Computed values

[rev-vdW-DF2//r2SCAN+rVV10] bare alpha-Al2O3(0001), reaction Al(OCH3)2* + CH3OH(g) → Al(OCH3)3* + H* (on O) at a top Al atom (originally bonded to 3 O), 1.37 nm² surface cell (remark: not checked against measurements): reaction energy for uptake of the ligand = -2.26 eV